Simulation summary

Compound; Space group; Case; Method; Remark; Result
trigonal As2 O6 Ra1; P-31m, No. 162; (10-11) slab, 7.0 Å film; BEEF-vdW; -; electron affinity 2.92 eV
CdHg4S5; I-4; -; DFT-r2SCAN; -; "theoretical density 6.861 g/cc; mean nearest-neighbour (NN) spacing 2.559 Å; lattice parameter a 9.370 Å; c-axis lattice parameter 5.927 Å; average distance between S and its 4 nearest neighbours 2.566 Å"
In2PN; Pmc21; -; DFT-HSE06; -; calculated band-gap energy 0.25 eV
orthorhombic Ga2 Pd1 Y1; Cmcm, No. 63; -; vdW-DF2; -; density of states within about 0.2 eV of the Fermi energy 0.460 states/eV per atom
trigonal Hf1 Se3 Te3 Zr2; P3m1, No. 156; -; HSE12s; -; density of states within about 0.4 eV of the Fermi energy 0.136 states/eV per atom
SrCuNiF6; C2; -; DFT-r2SCAN; -; atomic volume 13.9 A^3/atom
BeZnS2; Pna21; neutral Be vacancy, 32-atom cell, from the pure elements; DFT-PBEsol; doubtful; ΔE_f 4.71 eV
monoclinic Co3 Cu4 Ni1; Pm, No. 6; -; DFT-PBEsol; -; atomic volume 10.9 A^3/atom
rhombohedral Cs1 F6 I1; R-3, No. 148; -; r2SCAN+SOC; -; calculated band-gap energy 3.99 eV
orthorhombic Al12 Mo2 Ta1 Ti1; Fmmm, No. 69; -; DFT-PBEsol; -; density of states within about 0.4 eV of the Fermi energy 0.388 states/eV per atom
rhombohedral Ag1 Bi6 Pt1; R-3, No. 148; neutral Bi antisite on the Ag site, 32-atom cell; DFT-PBEsol; -; density of states within about 0.4 eV of the Fermi energy 0.517 states/eV per atom
trigonal As2 O6 Pd1; P-31m, No. 162; -; DFT-PBEsol; -; atomic volume 10.6 A^3/atom